First-principles data

| Crystal | Case | Functional | Remark | Bader effective charge of ruthenium in the ground state [e] | Bader charge of Ru with the core hole (hole charge included) [e] |
|---|---|---|---|---|---|
| Ru(0001)-p(2×2)-O (θ = 1/4, hcp sites) | surface Ru atom (bonded to O and 9 Ru, and to O of the adsorbate; 1.1 Å below the adsorbate-free surface's top heavy atom; one of 2 alike) beside intact adsorbed MoO2Cl2, at a coverage of 0.99/nm² | r2SCAN on r2SCAN+rVV10 geometries | at best metastable, as a reacted form is lower | 0.43 | 0.09 |